Simulation summary

Calculations on La₃CuGeS₇ [P6₃] (temperature: 600 K) with r2SCAN yield a lattice thermal conductivity (a) of 1.1 W/(m K), a lattice thermal conductivity (b) of 1.1 W/(m K) and a lattice thermal conductivity (c) of 1.5 W/(m K).